DFT results

NaCdAsO4 [I-4] by DFT (r2SCAN) → static k value 5.6
Pb$_{2}$AlNbO$_{6}$ [Fm$\bar{3}$m, No. 225], applied [001]–[110] shear of +3.6% by DFT (PBEsol) → theoretical band gap E$_{g}$ 2.35 eV
BaPO$_{3}$ [Fm$\bar{3}$m, No. 225] by DFT (PBEsol) → effective mass of electrons 0.32 m_0
NbMoAs$_{2}$ [P3m1, No. 156] by hybrid DFT (HSE06) → electronic density of states near the Fermi level (within about 0.2 eV) 0.405 states/eV per atom